[r2SCAN+D3(BJ)] HfTa2TiSe8 [Cm], free-standing 2D crystal, layer count 2: mean nearest-neighbour distance = 2.582 angstrom, distance between the outermost atomic planes = 9.432 angstrom, mean spacing of neighbouring layers = 6.199 angstrom
[r²SCAN] (10-10)-oriented D019 WIr3 surface, slab thickness = 9.5 Å: mean nearest-neighbour distance = 2.662 angstrom, vertical distance between the film's topmost and bottommost nuclei = 7.740 angstrom, shortest interatomic distance = 2.637 angstrom
[r²SCAN] Ti4VPd3 [P4/mmm], (110) surface, 6.1 Å film: mean nearest-neighbour distance = 2.617 angstrom, vertical distance between the film's topmost and bottommost nuclei = 4.344 angstrom, shortest interatomic distance = 2.515 angstrom
[GGA-PBEsol] Mn2As, (110)-cut slab, t ≈ 8 Å, outermost Mn atoms replaced with Co (remark: doubtful): mean nearest-neighbour distance = 2.276 angstrom, distance between the outermost atomic planes = 5.803 angstrom, distance from a substituted site to the nearest host atom in the film = 2.239 angstrom
[GGA-PBEsol] (0001)-oriented Co surface [P6/mmm], slab thickness = 11.2 Å: mean nearest-neighbour distance = 2.300 angstrom, vertical distance between the film's topmost and bottommost nuclei = 9.444 angstrom, shortest interatomic distance = 2.250 angstrom
[r²SCAN] (110)-oriented HfRhCuZn surface [F-43m], slab thickness = 6.6 Å: mean nearest-neighbour distance = 2.618 angstrom, vertical distance between the film's topmost and bottommost nuclei = 4.402 angstrom, shortest interatomic distance = 2.566 angstrom
[r²SCAN] (10-11)-oriented hcp Al surface [P63/mmc], slab thickness = 15.3 Å: mean nearest-neighbour distance = 2.820 angstrom, vertical distance between the film's topmost and bottommost nuclei = 13.39 angstrom, shortest interatomic distance = 2.818 angstrom
[r²SCAN] (101)-oriented Ba4AsP surface [P4/mmm], slab thickness = 8.8 Å: mean nearest-neighbour distance = 3.288 angstrom, vertical distance between the film's topmost and bottommost nuclei = 6.625 angstrom, shortest interatomic distance = 3.253 angstrom
[r²SCAN] (110)-oriented TaNbCrRu surface [P4mm], slab thickness = 6.6 Å: mean nearest-neighbour distance = 2.640 angstrom, vertical distance between the film's topmost and bottommost nuclei = 4.580 angstrom, shortest interatomic distance = 2.569 angstrom
[HSE] (100)-oriented SrS3 surface [P-421m], slab thickness = 16.6 Å: mean nearest-neighbour distance = 2.305 angstrom, vertical distance between the film's topmost and bottommost nuclei = 16.04 angstrom, shortest interatomic distance = 2.047 angstrom
[r²SCAN] (110)-oriented Ba3Ga2 surface [C2/c], slab thickness = 6.1 Å: mean nearest-neighbour distance = 3.081 angstrom, vertical distance between the film's topmost and bottommost nuclei = 4.615 angstrom, shortest interatomic distance = 2.618 angstrom
[r²SCAN] (11-20)-oriented W2RuNi2Si4 surface [P3m1], slab thickness = 5.9 Å: mean nearest-neighbour distance = 2.341 angstrom, vertical distance between the film's topmost and bottommost nuclei = 4.138 angstrom, shortest interatomic distance = 2.266 angstrom
[r²SCAN] Pd2Al [I4/mmm], (110) surface, 14.5 Å film: mean nearest-neighbour distance = 2.530 angstrom, vertical distance between the film's topmost and bottommost nuclei = 12.56 angstrom, shortest interatomic distance = 2.469 angstrom
[r²SCAN] (100)-oriented NiAuSn2 surface [Pmmn], slab thickness = 7.7 Å: mean nearest-neighbour distance = 2.595 angstrom, vertical distance between the film's topmost and bottommost nuclei = 6.428 angstrom, shortest interatomic distance = 2.481 angstrom
[HSE] (101)-oriented AuGaSe2 surface [P42/m], slab thickness = 17.6 Å: mean nearest-neighbour distance = 2.404 angstrom, vertical distance between the film's topmost and bottommost nuclei = 17.39 angstrom, shortest interatomic distance = 2.249 angstrom
[GGA-PBEsol] ScZrRuCo [P4mm], (110) surface, 4.5 Å film: mean nearest-neighbour distance = 2.499 angstrom, vertical distance between the film's topmost and bottommost nuclei = 2.319 angstrom, shortest interatomic distance = 2.451 angstrom
[r²SCAN] Zr2Sn [P4/nmm], (100) surface, 8.1 Å film: mean nearest-neighbour distance = 2.947 angstrom, vertical distance between the film's topmost and bottommost nuclei = 6.466 angstrom, shortest interatomic distance = 2.877 angstrom
[r²SCAN] (010)-oriented Sc7Rh2Se2 surface [Imm2], slab thickness = 14.0 Å: mean nearest-neighbour distance = 2.645 angstrom, vertical distance between the film's topmost and bottommost nuclei = 12.44 angstrom, shortest interatomic distance = 2.512 angstrom
[HSE] Mg2V2O7 [C2/m], (110) surface, 15.1 Å film: mean nearest-neighbour distance = 1.755 angstrom, vertical distance between the film's topmost and bottommost nuclei = 14.52 angstrom, shortest interatomic distance = 1.672 angstrom
[r²SCAN] Sr2Bi3 [Pnna], (001) surface, 13.1 Å film: mean nearest-neighbour distance = 3.205 angstrom, vertical distance between the film's topmost and bottommost nuclei = 12.42 angstrom, shortest interatomic distance = 2.945 angstrom
[r²SCAN] (001)-oriented ScPtIn2 surface [Cmcm], slab thickness = 15.1 Å: mean nearest-neighbour distance = 2.778 angstrom, vertical distance between the film's topmost and bottommost nuclei = 14.36 angstrom, shortest interatomic distance = 2.709 angstrom
[GGA-PBEsol] Ti3In2, (10-11)-cut slab, approximately 8 Å thick, {411} in cubic notation, with aluminum replacing the outermost indium: mean nearest-neighbour distance = 2.717 angstrom, distance between the outermost atomic planes = 6.433 angstrom, distance from a substituted site to the nearest host atom in the film = 2.634 angstrom
[r²SCAN] (010)-oriented Cd5HgO6 surface [C2/m], slab thickness = 5.0 Å: mean nearest-neighbour distance = 2.289 angstrom, vertical distance between the film's topmost and bottommost nuclei = 3.173 angstrom, shortest interatomic distance = 2.277 angstrom
[r²SCAN] (010)-oriented TiW2NbO8 surface [Imm2], slab thickness = 3.4 Å: mean nearest-neighbour distance = 1.933 angstrom, vertical distance between the film's topmost and bottommost nuclei = 2.573 angstrom, shortest interatomic distance = 1.882 angstrom
[r²SCAN] (10-10)-oriented BaPd2Au surface [R-3m], slab thickness = 4.0 Å: mean nearest-neighbour distance = 2.760 angstrom, vertical distance between the film's topmost and bottommost nuclei = 3.231 angstrom, shortest interatomic distance = 2.677 angstrom
[r²SCAN] (11-20)-oriented Al2B2P3Sb surface [R3m], slab thickness = 5.5 Å: mean nearest-neighbour distance = 2.111 angstrom, vertical distance between the film's topmost and bottommost nuclei = 4.348 angstrom, shortest interatomic distance = 1.886 angstrom
[GGA-PBEsol] (100)-oriented HfCrN surface [P4/nmm], slab thickness = 6.2 Å: mean nearest-neighbour distance = 2.029 angstrom, vertical distance between the film's topmost and bottommost nuclei = 4.807 angstrom, shortest interatomic distance = 1.955 angstrom
[GGA-PBEsol] (001)-oriented B1 AgF surface, slab thickness = 7.3 Å: mean nearest-neighbour distance = 2.437 angstrom, vertical distance between the film's topmost and bottommost nuclei = 5.029 angstrom, shortest interatomic distance = 2.428 angstrom
[r²SCAN] (100)-oriented Ti2PdNi2 surface [P4/mbm], slab thickness = 13.5 Å: mean nearest-neighbour distance = 2.467 angstrom, vertical distance between the film's topmost and bottommost nuclei = 12.05 angstrom, shortest interatomic distance = 2.362 angstrom
[r²SCAN] (001)-oriented Ag5Al6 surface [C2/m], slab thickness = 13.3 Å: mean nearest-neighbour distance = 2.777 angstrom, vertical distance between the film's topmost and bottommost nuclei = 12.38 angstrom, shortest interatomic distance = 2.768 angstrom
[GGA-PBEsol] (010)-oriented K2BaCd2Te4 surface [C2/m], slab thickness = 9.2 Å: mean nearest-neighbour distance = 2.947 angstrom, vertical distance between the film's topmost and bottommost nuclei = 7.675 angstrom, shortest interatomic distance = 2.626 angstrom
[r²SCAN] Sc4Au3Ge [R-3m], (10-10) surface, 4.1 Å film: mean nearest-neighbour distance = 2.732 angstrom, vertical distance between the film's topmost and bottommost nuclei = 3.364 angstrom, shortest interatomic distance = 2.643 angstrom